CdMnSSe (Pmm2) by GGA-PBEsol -> average volume per atom 24.5 A^3/atom